Simulation summary

## P63/mmc BN(0001) on P-3m1 SrMg2Bi2(0001), fit 2
r2SCAN+rVV10 results
separation work: 0.358 J/m^2
shortest interfacial contact distance: 2.74 Å
interface dipole: -1.11 eV

## Fm-3m Al(111) on P63/mmc Be(0001)
r2SCAN+rVV10 results
separation work: 2.11 J/m^2
shortest interfacial contact distance: 2.36 Å
junction contact potential: -1.31 eV

## ruthenium aluminide (100) (Pm-3m) on a zinc metasilicate (110) (C2/c) substrate, coincidence cell 2
r2SCAN+rVV10 results
remark: this method failed a lab check: work of separation
separation work: 1.87 J/m^2

## gallium nitride (110) (F-43m) on a lithium zinc phosphide (110) (F-43m) substrate
r2SCAN+rVV10 results
separation work: 1.10 J/m^2
shortest interfacial contact distance: 1.96 Å
interface dipole: 0.498 eV